Calculated properties

* PbCdSn2S4 [P2/m]: r2SCAN formation energy -0.52 eV/atom